Simulation summary

PET-OMat-S (machine-learned potential) gives a neutral La vacancy in a sheet of LaHI2 (64-atom cell, chemical potentials of the pure elements) an energy of formation of 7.17 eV. DFT (r2SCAN) predicts that a neutral P vacancy (site 1 of 5) in Al6Ga4P5Sb5 in P1 (40-atom simulation cell) has a mean outward NN displacement Δr around the defect of -0.147 angstrom and a maximum host-atom displacement of 0.505 angstrom. DFT (LDA) gives Zr4Ta4Rh in I4/mmm a N(E) within ~0.4 eV of EF of 1.264 states/eV per atom. r2SCAN+SOC gives Li incorporated on the Pd sublattice in kotulskite (PdTe) (sublattice concentration 1/16) a N(E) within ~0.4 eV of EF of 0.499 states/eV per atom.